Simulation summary

Fe<sub>2</sub>Al<sub>2</sub>SiTe<sub>2</sub> [P2<sub>1</sub>/m]
functional: r2SCAN
max. atomic moment: 2.38 Bohr magnetons
spontaneous magnetization: 0.00 T
unsigned degree of spin polarisation at E<sub>F</sub>: 0.00 %
ferromagnetic stabilization energy relative to the lowest competing magnetic order: -58 meV per magnetic atom

W<sub>3</sub>O<sub>8</sub> [P2<sub>1</sub>]
functional: r2SCAN+U
max. atomic moment: 0.84 Bohr magnetons
spontaneous magnetization: 0.00 T
ferromagnetic stabilization energy relative to the lowest competing magnetic order: -11 meV per magnetic atom

Dy<sub>11</sub>Mn<sub>12</sub>C<sub>18</sub> [I-43m]
functional: r2SCAN
remark: 4f moments left out; the magnetic order is undecided
max. atomic moment: 1.70 Bohr magnetons
spontaneous magnetization: 0.07 T
unsigned degree of spin polarisation at E<sub>F</sub>: 79 %
ferromagnetic stabilization energy relative to the lowest competing magnetic order: -38 meV per magnetic atom

YMo<sub>2</sub>Al<sub>4</sub>B [I4/mmm]
functional: r2SCAN
max. atomic moment: 0.56 Bohr magnetons
spontaneous magnetization: 0.15 T
unsigned degree of spin polarisation at E<sub>F</sub>: 8 %
ferromagnetic stabilization energy relative to the lowest competing magnetic order: 9.5 meV per magnetic atom

Mg<sub>4</sub>NiO<sub>5</sub> [R-3m]
functional: r2SCAN+U
remark: the magnetic order is undecided
max. atomic moment: 1.67 Bohr magnetons
spontaneous magnetization: 0.08 T
ferromagnetic stabilization energy relative to the lowest competing magnetic order: -53.2 meV per magnetic atom

Mn<sub>5</sub>Fe<sub>2</sub> [Cmmm]
functional: r2SCAN
max. atomic moment: 3.78 Bohr magnetons
spontaneous magnetization: 0.00 T
unsigned degree of spin polarisation at E<sub>F</sub>: 0.00 %

Rb8AuIn11 [R-3c]
functional: r2SCAN
remark: the magnetic order is undecided
max. atomic moment: 0.01 Bohr magnetons
spontaneous magnetization: 0.01 T
unsigned degree of spin polarisation at E<sub>F</sub>: 4 %

V<sub>3</sub>O<sub>4</sub> [I4<sub>1</sub>32]
functional: r2SCAN
max. atomic moment: 1.64 Bohr magnetons
spontaneous magnetization: 0.00 T
ferromagnetic stabilization energy relative to the lowest competing magnetic order: -101 meV per magnetic atom